## Si (Fd-3m) with As on 1.85% of the Si sites (9.2×10²⁰ cm⁻³), periodic array of neutral dopants, at the undoped r2SCAN lattice, no spin-orbit coupling
LAK on r2SCAN geometries results
remark: the same calculation in HSE06 missed its lab check; the Fermi level is uncertain
E_F − E_VBM: 1.377 eV

## gaseous SiH2FI⁻, doublet, anion of: fluoroiodosilane
ωB97X-D3(BJ) results
hydrogen–silicon–iodine angle: 91 °

## antipolar orthorhombic Pbca Hf0.25Zr0.75O2, zero stress, one Zr24Hf8O64 special quasirandom structure (SQS)
HSE06 on r2SCAN+rVV10 geometries results
remark: not checked against measurements
relative energy (polar Pca2_1 phase = 0): -9.0 meV per formula unit

## reaction of [Ge(OH)6]²⁻ with HF in water to give [GeF(OH)5]²⁻ and H2O
PBE0-D3(BJ)/SMD//B3LYP-D4 with 12 explicit outer waters results
remark: not checked against measurements, and ωB97M-V/SMD's mean absolute error on binding constants is 1.8 log units
common logarithm of the reaction equilibrium constant at 25 °C: 5.2

## CuAu-type As2GaIn, vacant In site, alloy with ordered site occupancies, energetically preferred defect structure taken separately for each charge
HSE06 results
remark: not checked against measurements
relaxation volume of the defect with charge 0: -17.2 Å3
formation energy sensitivity to equibiaxial tensile strain in the (001) plane for the defect with charge 0, ∂E_form/∂ε: 149 meV/%
min. dE_f/dε over orientations (uniaxial stress ∥ [100], tetragonal cell, tensile ε > 0, q = 0): 68 meV/%
formation energy change per unit tensile strain under uniaxial stress along [100] (tetragonal axes), highest value over orientations, q = 0: 77 meV/%

## ZnI* + * → Zn* + I* on Mo(110), with * a surface site
harmonic transition-state theory on RPBE//rev-vdW-DF2 results
remark: the path may rise further; the barrier may be far too high, as the path may not begin at the reactant's lowest pose; the path may not begin at the reactant's pose; only an estimate, as no saddle converged
log10 of the reverse rate constant in s⁻¹ at 300 °C, per site at unit coverages: 5.2

## initially bare amorphous HfO2, after adsorbing 15.1 HF per nm², removal of one surface atom as H2O(g), 1.20 nm² cell
r2SCAN+rVV10 results
remark: not checked against measurements; a rebuilt layer, which a real surface needn't reach; an upper bound; one patch of a glass that a learned potential made
lowest removal energy found among the sites, with any ligands supplied by the surface: 0.90 eV

## amorphous Si2N2O surface (NH2: 1.7 nm⁻², OH: 3.4 nm⁻², NH: 3.4 nm⁻²) with adsorbed CF3COOH, adsorbed as the whole molecule, 0.85 per square nanometre
r2SCAN+rVV10 results
remark: one small patch, and a learned potential made the glass; the surface is metastable, as it has a lower form; at best metastable, as a reacted form is lower in r2SCAN+rVV10
adsorbate charge state from Bader charge analysis (net charge, electron gain negative): -0.05 e
vacuum level shift upon adsorption: 0.26 eV

## cubic SeZn (F-43m), Mg_Zn at the (111) CTB, rotation-type twin, total supercell charge 0
r²SCAN results
remark: not checked against measurements
segregation energy at the site closest to the fault plane (negative = bound): -0.012 eV
segregation energy at the lowest-energy site near the fault (negative = bound): -0.014 eV
Δγ per 1% of sites (dilute random solution estimate): -0.2 mJ/m²

## amorphous Si3N4, surface groups: 4.3 NH2/nm² + 4.3 NH/nm², pyrrole adsorbed, slab cell with a surface area of 1.16 nm²
r2SCAN+rVV10 results
remark: not checked against measurements; one patch of a glass that a learned potential made; the slab has a lower form
adsorption energy for molecular (undissociated) adsorption, negative if favorable: -0.79 eV

## gas-phase dissociation ZnHPh → ZnPh + H
r2SCAN-D4//ωB97X-D3(BJ) results
remark: not checked against measurements
BDE(0 K): 3.29 eV

## amorphous mixed oxide of indium, gallium and zinc in the atomic proportions 2:3:1, O atom (bonded to 1 In, 1 Ga and 1 Zn; 3.05 Å from the defect) at an O vacancy (charge +2; the missing O was bonded to 2 In, 1 Ga and 1 Zn; nearest metals Ga at 1.7 Å, Zn at 2.1 Å, In at 2.4 Å, In at 2.5 Å and In at 3.5 Å)
r²SCAN results
remark: not checked against measurements; a learned potential made the glass; includes a lasting rearrangement of the glass; without the cell's charged background, about 0.2 eV higher per unit of positive charge; with the core hole its sign may differ
initial-state O 1s core-level shift (CLS) from the mean O binding energy in the defect-free film: -0.07 eV
O 1s BE shift (initial state only, same atom, defective minus pristine): -0.09 eV

## reaction W(CO)4(OH2)(g) → W(CO)4(g) + H2O(g)
ωB97M-V//ωB97X-D3(BJ) results
remark: not checked against measurements
BDE(0 K): 1.15 eV

## zincblende GeSi (F-43m), vanadium at an interstitial site, ordered alloy, total magnetic moment 2 μB for q = +1 and 1 μB for q = 0, metastable configuration for q = +1
HISS results
remark: a lower electronic state was found; the spin is unsure; such values missed their lab check
relaxation energy in charge state +1, from the equilibrium geometry of charge state 0: 0.12 eV
mean number of phonons emitted (Huang–Rhys factor) on relaxing in charge state +1 from the charge 0 geometry: 6.7
effective phonon energy ħΩ in charge state +1, along the +1/0 configuration coordinate: 18 meV
relaxation energy in charge state 0, from the equilibrium geometry of charge state +1: 0.10 eV
mean number of phonons emitted (Huang–Rhys factor) on relaxing in charge state 0 from the charge +1 geometry: 5.4
effective phonon energy ħΩ in charge state 0, along the +1/0 configuration coordinate: 19 meV

## gas-phase dissociative electron attachment e⁻ + ZrCl3(NEt2) → ZrCl2(NEt2)⁻ + Cl
ωB97M-V//ωB97X-D3(BJ) results
remark: not checked against measurements
thermochemical threshold E_th(0 K): 4.20 eV

## reaction CH* → C* + H* on Al/Sc-terminated Al3Sc(111) precovered with 14.6 N per nm², lateral cell area: 1.16 nm²
rev-vdW-DF2 results
remark: the layer has a lower arrangement that the search missed; the barrier may be too high, as the path starts above the reactants' lowest state; the surface itself rearranges; counts from the reactant's rearranged layer; may include a further rebuilding of the surface
C-H bond length in the transition state (breaking bond): 1.65 Å
TS imaginary mode frequency with a frozen slab (absolute value): 1019 cm⁻¹
transition-state net Bader charge of the adsorbate: -2.85 e
ZPE(TS) − ZPE(reactant state): -0.16 eV